We ran r²SCAN+rVV10 on the reaction Se-Se + CH3OH → Se-OCH3 + H-Se of one molecule with one Se-Se bond in GeSe2 in non-crystalline form (at one 2.36 Å bond picked for a low transition state, with the attacked Se bonded to 1 Ge and 1 Se, and the leaving Se to 1 Se and 1 Ge at an angle of 101° to the bond, with the molecule beside it, before it reacts) (remark: a learned potential made the glass) and found that its Bader effective charge of the Se being attacked is -0.22 e, its net Bader charge on the departing Se is -0.25 e, its Bader charge on the O atom of the molecule is -1.18 e and its Bader charge of the transferred hydrogen is 0.61 e.